Calculated properties

Formula  Case  Method  Remark  ⁷¹Ga quadrupole coupling constant (C_Q) [MHz]  EFG tensor asymmetry
InGaZnO4 quenched into the amorphous state at 3 K ps⁻¹  Ga atom (bonded to 4 O; 3.85 Å from the defect) at an O vacancy (charge 0; the missing O was bonded to 2 In and 1 Zn; nearest metals Zn at 1.6 Å, In at 1.9 Å, In at 1.9 Å, Ga at 3.3 Å and Zn at 3.6 Å)  r2SCAN meta-GGA  such values missed their lab check; a learned potential made the glass  -26.8  0.78